First-principles data

Be on Ga's site next to a vacancy of Ga in zinc-blende GaAs in F-43m (net spin 3 μB at charge -1 and 2 μB at charge -2, in a metastable form at charge -1) was studied in DD-r²SCAN (remark: the spin is unsure; the pair isn't bound at some charges; such values missed their lab check), where its ħΩ (charge -1, -1/-2 configuration coordinate) equals 11 meV, its Franck–Condon shift dFC in charge state -2, from the geometry of charge state -1 equals 0.22 eV, its SHR in charge state -2, from the geometry of charge state -1 equals 15, its ħΩ (charge -2, -1/-2 configuration coordinate) equals 14 meV and its PL FWHM (0 K, electron capture, initial charge -1) equals 0.15 eV.

Within DFT-r2SCAN, Pt substituting for Zr (PtZr) in monoclinic zirconia in P21/c, monoclinic (M_tot = 1 μ_B at q = +1, M_tot = 0 μ_B at q = 0) (remark: such values missed their lab check) is found to have a ħΩ (charge +1, +1/0 configuration coordinate) of 40 meV, a Franck–Condon shift dFC in charge state 0, from the geometry of charge state +1 of 0.74 eV, a SHR in charge state 0, from the geometry of charge state +1 of 14, a ħΩ (charge 0, +1/0 configuration coordinate) of 44 meV and a PL FWHM (0 K, electron capture, initial charge +1) of 0.50 eV.

A vacancy–Ca defect pair (VO–CaGa) in β-gallium oxide in C2/m, monoclinic (3 Ga around the O site (mean 1.91 Å) and 6 O around the Ga site (mean 2.00 Å), M = 1 μ_B for charge +2, 0 μ_B for charge +1, charge +2 in its metastable form) was studied in DFT-r2SCAN (remark: one charge would lose its carrier to a band; such values missed their lab check), where its ħΩ (charge +2, +2/+1 configuration coordinate) equals 25 meV, its Franck–Condon shift dFC in charge state +1, from the geometry of charge state +2 equals 0.41 eV, its SHR in charge state +1, from the geometry of charge state +2 equals 6.7, its ħΩ (charge +1, +2/+1 configuration coordinate) equals 37 meV and its PL FWHM (0 K, electron capture, initial charge +2) equals 0.41 eV.

Within DFT-r2SCAN, Al on Ge's site in alpha-quartz GeO2 in P3121 (net spin 2 μB at charge +1 and 1 μB at charge 0, in a metastable form at charge +1) (remark: one charge would lose its carrier to a band; such values missed their lab check) is found to have a ħΩ (charge +1, +1/0 configuration coordinate) of 18 meV, a Franck–Condon shift dFC in charge state 0, from the geometry of charge state +1 of 0.45 eV, a SHR in charge state 0, from the geometry of charge state +1 of 9.8, a ħΩ (charge 0, +1/0 configuration coordinate) of 24 meV and a PL FWHM (0 K, electron capture, initial charge +1) of 0.41 eV.

Within DFT-r2SCAN, Ni substituting for Hf (NiHf) in hafnon (hafnium silicate) (M_tot = 3 μ_B at q = +1, M_tot = 2 μ_B at q = 0) (remark: the spin is unsure; such values missed their lab check) is found to have a ħΩ (charge +1, +1/0 configuration coordinate) of 37 meV, a Franck–Condon shift dFC in charge state 0, from the geometry of charge state +1 of 0.79 eV, a SHR in charge state 0, from the geometry of charge state +1 of 16, a ħΩ (charge 0, +1/0 configuration coordinate) of 39 meV and a PL FWHM (0 K, electron capture, initial charge +1) of 0.52 eV.

Within HISS, Zn substituting for Mg (ZnMg) in rock salt magnesium oxide (M_tot = 1 μ_B at q = +1, M_tot = 0 μ_B at q = 0) (remark: such values missed their lab check) is found to have a ħΩ (charge +1, +1/0 configuration coordinate) of 54 meV, a Franck–Condon shift dFC in charge state 0, from the geometry of charge state +1 of 1.04 eV, a SHR in charge state 0, from the geometry of charge state +1 of 15, a ħΩ (charge 0, +1/0 configuration coordinate) of 61 meV and a PL FWHM (0 K, electron capture, initial charge +1) of 0.67 eV.

Within DD-r²SCAN, Mg on Hf's site next to a vacancy of O in HfZrO4 in Pc (on the O site with 2 Hf + 1 Zr neighbours at a mean 2.11 Å, net spin 0 μB at charge +2 and 1 μB at charge +1) (remark: one charge is never the lowest (negative U); one vibration describes it poorly; such values missed their lab check) is found to have a ħΩ (charge +2, +2/+1 configuration coordinate) of 65 meV and a ħΩ (charge +1, +2/+1 configuration coordinate) of 29 meV.

Within DFT-r2SCAN, an O–Al defect pair (O_i–Al_Si) in diamond cubic silicon (M_tot = 0 μ_B at q = +1, M_tot = 1 μ_B at q = 0) (remark: one charge is never the lowest (negative U); one charge would lose its carrier to a band; one vibration describes it poorly; such values missed their lab check) is found to have a ħΩ (charge +1, +1/0 configuration coordinate) of 36 meV and a ħΩ (charge 0, +1/0 configuration coordinate) of 23 meV.